First-principles data

[HSE06] 4H-SiC in P63mc, O on C's site next to Sc on Si's site, 4H polytype, charge 0, spin 1/2, on the hexagonal site of C and the quasi-cubic site of Si, about C1 symmetry, nucleus: Si with 4 C at 1.87 to 1.89 Å, 2.93 Å from the atom with the most spin (remark: the isotropic part lacks core polarization): isotropic ²⁹Si hyperfine parameter A_iso = -34.1 MHz, anisotropic ²⁹Si hyperfine constant b (A∥ = a + 2b) = -2.94 MHz